Relaxed structures from a DFT study of AlF2 adsorbed on Al-terminated Al3Ta(110) precovered with 8.6 C per nm²

They can include metastable forms and reference structures, such as a clean host or a free molecule. Learned potentials proposed many of the starting structures, and made any amorphous part.

A slab (Al67C12F2Ta18), relaxed in rev-vdW-DF2 with the first 48 atoms held:
99
Lattice="10.8783 0 0 -2.7196 12.8247 0 0 0 25" pbc="T T F"
Al 1.36 2.138 6
Al 4.079 2.138 6
Al 6.799 2.138 6
Al 9.518 2.138 6
Al -1.36 6.412 6
Al 1.36 6.412 6
Al 4.079 6.412 6
Al 6.799 6.412 6
Al -1.36 10.687 6
Al 1.36 10.687 6
Al 4.079 10.687 6
Al 6.799 10.687 6
Al 0 0 7.36
Ta 2.72 0 7.36
Al 5.439 0 7.36
Ta 8.159 0 7.36
Ta 0 4.275 7.36
Al 2.72 4.275 7.36
Ta 5.439 4.275 7.36
Al 8.159 4.275 7.36
Al 0 8.55 7.36
Ta 2.72 8.55 7.36
Al 5.439 8.55 7.36
Ta 8.159 8.55 7.36
Al 1.36 2.138 8.72
Al 4.079 2.138 8.72
Al 6.799 2.138 8.72
Al 9.518 2.138 8.72
Al -1.36 6.412 8.72
Al 1.36 6.412 8.72
Al 4.079 6.412 8.72
Al 6.799 6.412 8.72
Al -1.36 10.687 8.72
Al 1.36 10.687 8.72
Al 4.079 10.687 8.72
Al 6.799 10.687 8.72
Ta 0 0 10.079
Al 2.72 0 10.079
Ta 5.439 0 10.079
Al 8.159 0 10.079
Al 0 4.275 10.079
Ta 2.72 4.275 10.079
Al 5.439 4.275 10.079
Ta 8.159 4.275 10.079
Ta 0 8.55 10.079
Al 2.72 8.55 10.079
Ta 5.439 8.55 10.079
Al 8.159 8.55 10.079
Al 1.356 2.097 11.284
Al 4.093 2.098 11.266
Al 6.788 2.138 11.259
Al 9.536 2.107 11.266
Al 1.43 6.417 11.408
Al -1.459 10.706 11.367
Al 1.342 10.742 11.472
Al 4.017 10.778 11.508
Al 6.737 10.774 11.5
Al 6.871 6.317 11.557
Al -1.296 6.419 11.581
Al 4.072 6.408 11.58
Ta 8.154 0.271 12.737
Ta 2.747 0.125 12.778
Ta 2.629 8.628 12.826
Al 5.334 8.669 12.764
Al -0.086 8.767 12.792
Al 5.486 0.401 12.929
Al 2.741 3.661 12.912
Al 8.177 3.698 12.878
Ta 0.132 4.079 12.905
Ta 5.512 4.055 12.907
Al 0.054 0.334 12.991
Ta 8.084 8.696 12.974
C 1.364 2.069 13.364
C 6.804 2.09 13.353
C 0.709 10.484 13.536
C 4.278 6.88 13.577
C -1.135 7.159 13.63
C 7.066 5.255 13.655
C 1.575 5.026 13.958
Al 0.831 6.811 14.053
Al -1.224 10.914 14.091
Al 6.232 6.91 14.312
Al 4.177 10.768 14.269
Al 8.877 5.594 14.443
C 4.1 0.607 14.52
C 9.543 0.555 14.512
C 4.108 3.585 14.509
C 9.503 3.641 14.46
C 7.968 10.002 14.49
Al 3.378 5.417 14.689
Al 6.609 11.385 14.813
Al 1.761 11.516 14.839
Al 2.702 2.028 15.023
Al 0.017 2.137 15.008
Al 5.462 2.116 15.03
Al 8.159 2.053 15.014
Al 3.791 8.03 15.205
F 5.51 7.667 15.881
F 3.245 6.488 16.174

A slab (Al67C12F2Ta18), relaxed in rev-vdW-DF2 with the first 48 atoms held:
99
Lattice="10.8783 0 0 -2.7196 12.8247 0 0 0 25" pbc="T T F"
Al 1.36 2.138 6
Al 4.079 2.138 6
Al 6.799 2.138 6
Al 9.518 2.138 6
Al -1.36 6.412 6
Al 1.36 6.412 6
Al 4.079 6.412 6
Al 6.799 6.412 6
Al -1.36 10.687 6
Al 1.36 10.687 6
Al 4.079 10.687 6
Al 6.799 10.687 6
Al 0 0 7.36
Ta 2.72 0 7.36
Al 5.439 0 7.36
Ta 8.159 0 7.36
Ta 0 4.275 7.36
Al 2.72 4.275 7.36
Ta 5.439 4.275 7.36
Al 8.159 4.275 7.36
Al 0 8.55 7.36
Ta 2.72 8.55 7.36
Al 5.439 8.55 7.36
Ta 8.159 8.55 7.36
Al 1.36 2.138 8.72
Al 4.079 2.138 8.72
Al 6.799 2.138 8.72
Al 9.518 2.138 8.72
Al -1.36 6.412 8.72
Al 1.36 6.412 8.72
Al 4.079 6.412 8.72
Al 6.799 6.412 8.72
Al -1.36 10.687 8.72
Al 1.36 10.687 8.72
Al 4.079 10.687 8.72
Al 6.799 10.687 8.72
Ta 0 0 10.079
Al 2.72 0 10.079
Ta 5.439 0 10.079
Al 8.159 0 10.079
Al 0 4.275 10.079
Ta 2.72 4.275 10.079
Al 5.439 4.275 10.079
Ta 8.159 4.275 10.079
Ta 0 8.55 10.079
Al 2.72 8.55 10.079
Ta 5.439 8.55 10.079
Al 8.159 8.55 10.079
Al 1.294 2.109 11.279
Al 4.034 2.116 11.284
Al 6.674 2.15 11.29
Al 9.468 2.118 11.256
Al -1.365 10.726 11.348
Al 4.082 6.386 11.421
Al 4.125 10.658 11.397
Al 6.892 6.341 11.46
Al -1.296 6.447 11.526
Al 1.37 10.783 11.467
Al 1.442 6.347 11.589
Al 6.792 10.804 11.733
Ta 8.043 0.347 12.749
Ta 2.643 0.207 12.822
Al 2.629 3.747 12.849
Ta -0.036 4.052 12.825
Ta 5.364 4.237 12.795
Ta 8.172 8.648 12.841
Al 8.03 3.753 12.868
Ta 2.727 8.579 12.924
Al -0.028 8.801 12.869
Al 5.396 0.304 13.013
Al -0.077 0.44 13.079
C 6.747 2.128 13.398
C 1.201 2.215 13.379
C 6.918 5.433 13.526
C 1.495 5.273 13.572
Al 5.559 6.981 13.646
C -1.223 7.198 13.592
Al 4.056 10.991 13.93
C 7.572 10.339 13.966
Al -1.398 10.933 13.989
Al 0.627 6.835 14.297
Al 1.265 10.768 14.298
C 3.964 0.771 14.363
C 9.393 3.806 14.443
Al 3.293 5.675 14.398
Al 8.681 5.713 14.408
C 3.933 3.723 14.451
C 3.702 7.63 14.481
C 9.43 0.728 14.64
Al 6.248 9.114 14.772
Al 5.316 2.256 14.916
Al 2.565 2.183 15.005
Al 8.048 2.18 15.029
Al 6.396 11.666 15.017
Al -0.117 2.299 15.073
C 5.01 10.368 15.547
F 1.919 10.15 15.906
Al 3.56 9.107 15.963
F 3.303 8.379 17.448

A slab (Al67C12F2Ta18), relaxed in rev-vdW-DF2 with the first 48 atoms held:
99
Lattice="10.8783 0 0 -2.7196 12.8247 0 0 0 25" pbc="T T F"
Al 1.36 2.138 6
Al 4.079 2.138 6
Al 6.799 2.138 6
Al 9.518 2.138 6
Al -1.36 6.412 6
Al 1.36 6.412 6
Al 4.079 6.412 6
Al 6.799 6.412 6
Al -1.36 10.687 6
Al 1.36 10.687 6
Al 4.079 10.687 6
Al 6.799 10.687 6
Al 0 0 7.36
Ta 2.72 0 7.36
Al 5.439 0 7.36
Ta 8.159 0 7.36
Ta 0 4.275 7.36
Al 2.72 4.275 7.36
Ta 5.439 4.275 7.36
Al 8.159 4.275 7.36
Al 0 8.55 7.36
Ta 2.72 8.55 7.36
Al 5.439 8.55 7.36
Ta 8.159 8.55 7.36
Al 1.36 2.138 8.72
Al 4.079 2.138 8.72
Al 6.799 2.138 8.72
Al 9.518 2.138 8.72
Al -1.36 6.412 8.72
Al 1.36 6.412 8.72
Al 4.079 6.412 8.72
Al 6.799 6.412 8.72
Al -1.36 10.687 8.72
Al 1.36 10.687 8.72
Al 4.079 10.687 8.72
Al 6.799 10.687 8.72
Ta 0 0 10.079
Al 2.72 0 10.079
Ta 5.439 0 10.079
Al 8.159 0 10.079
Al 0 4.275 10.079
Ta 2.72 4.275 10.079
Al 5.439 4.275 10.079
Ta 8.159 4.275 10.079
Ta 0 8.55 10.079
Al 2.72 8.55 10.079
Ta 5.439 8.55 10.079
Al 8.159 8.55 10.079
Al 1.333 2.149 11.296
Al 6.725 2.145 11.265
Al 9.477 2.094 11.256
Al 4.032 2.164 11.305
Al 1.446 6.397 11.387
Al -1.397 10.726 11.438
Al 1.382 10.735 11.443
Al 6.896 6.27 11.544
Al 4.049 10.744 11.482
Al -1.255 6.4 11.589
Al 4.083 6.359 11.563
Al 6.792 10.789 11.638
Ta 2.601 0.169 12.731
Ta 8.001 0.279 12.705
Al 5.356 8.592 12.732
Ta 2.703 8.554 12.789
Ta 8.094 8.572 12.843
Al -0.021 8.832 12.83
Al 8.173 3.675 12.883
Al 10.774 0.313 12.968
Al 5.351 0.388 13.004
Ta 0.182 4.044 12.971
Ta 5.495 4.054 12.962
C 0.076 10.861 13.071
C 1.159 2.001 13.373
C 6.684 2.127 13.377
Al 2.725 3.208 13.568
C 7.109 5.29 13.57
C 4.316 6.862 13.563
C -1.118 7.213 13.666
C 7.714 10.249 13.894
C 1.599 4.959 14.04
Al 0.857 6.781 13.998
Al 3.907 10.754 14.192
Al 6.254 6.882 14.31
Al 8.896 5.601 14.425
C 9.367 0.561 14.502
C 9.46 3.641 14.484
Al -1.431 11.121 14.459
C 3.987 0.562 14.553
C 4.309 3.745 14.629
Al 3.402 5.459 14.688
Al 6.34 11.436 14.728
Al 1.267 11.343 14.766
Al -0.163 2.045 14.983
Al 8.015 2.037 15.017
Al 5.269 2.086 15.109
Al 3.832 8.061 15.174
Al 2.154 0.653 15.467
F 5.542 7.717 15.856
F 3.254 6.58 16.159

A slab (Al66C12Ta18), relaxed in rev-vdW-DF2 with the first 48 atoms held:
96
Lattice="10.8783 0 0 -2.7196 12.8247 0 0 0 25" pbc="T T F"
Al 1.36 2.138 6
Al 4.079 2.138 6
Al 6.799 2.138 6
Al 9.518 2.138 6
Al -1.36 6.412 6
Al 1.36 6.412 6
Al 4.079 6.412 6
Al 6.799 6.412 6
Al -1.36 10.687 6
Al 1.36 10.687 6
Al 4.079 10.687 6
Al 6.799 10.687 6
Al 0 0 7.36
Ta 2.72 0 7.36
Al 5.439 0 7.36
Ta 8.159 0 7.36
Ta 0 4.275 7.36
Al 2.72 4.275 7.36
Ta 5.439 4.275 7.36
Al 8.159 4.275 7.36
Al 0 8.55 7.36
Ta 2.72 8.55 7.36
Al 5.439 8.55 7.36
Ta 8.159 8.55 7.36
Al 1.36 2.138 8.72
Al 4.079 2.138 8.72
Al 6.799 2.138 8.72
Al 9.518 2.138 8.72
Al -1.36 6.412 8.72
Al 1.36 6.412 8.72
Al 4.079 6.412 8.72
Al 6.799 6.412 8.72
Al -1.36 10.687 8.72
Al 1.36 10.687 8.72
Al 4.079 10.687 8.72
Al 6.799 10.687 8.72
Ta 0 0 10.079
Al 2.72 0 10.079
Ta 5.439 0 10.079
Al 8.159 0 10.079
Al 0 4.275 10.079
Ta 2.72 4.275 10.079
Al 5.439 4.275 10.079
Ta 8.159 4.275 10.079
Ta 0 8.55 10.079
Al 2.72 8.55 10.079
Ta 5.439 8.55 10.079
Al 8.159 8.55 10.079
Al 6.737 2.119 11.242
Al 4.016 2.149 11.294
Al 9.491 2.092 11.252
Al 1.331 2.163 11.295
Al 1.444 6.393 11.398
Al -1.386 10.732 11.444
Al 4.068 10.725 11.44
Al 6.866 6.309 11.514
Al 4.099 6.385 11.539
Al 1.396 10.732 11.451
Al -1.256 6.4 11.581
Al 6.811 10.798 11.651
Ta 2.592 0.194 12.735
Ta 7.998 0.267 12.687
Ta 2.728 8.526 12.777
Al -0.011 8.839 12.841
Al 8.197 3.649 12.866
Ta 5.526 4.007 12.877
Ta 8.108 8.55 12.854
Al 5.368 8.699 12.912
Al 10.769 0.33 12.976
Al 5.355 0.402 13.011
Ta 0.18 4.064 12.975
C 0.074 10.874 13.067
C 1.161 2.032 13.368
C 6.68 2.137 13.357
C 7.087 5.284 13.427
Al 2.73 3.235 13.584
C 4.25 7.112 13.611
C -1.148 7.214 13.645
C 7.714 10.283 13.82
C 1.616 5.004 14.036
Al 0.817 6.802 14.05
Al 3.912 10.835 14.089
Al 8.803 5.64 14.429
Al 6.136 6.746 14.361
C 9.378 0.586 14.52
C 9.448 3.681 14.475
Al 3.454 5.57 14.499
Al -1.432 11.135 14.455
C 3.994 0.568 14.566
C 4.331 3.82 14.58
Al 1.284 11.33 14.737
Al 6.35 11.457 14.685
Al 8.005 2.038 15.013
Al -0.163 2.072 14.988
Al 5.261 2.136 15.101
Al 2.161 0.648 15.48
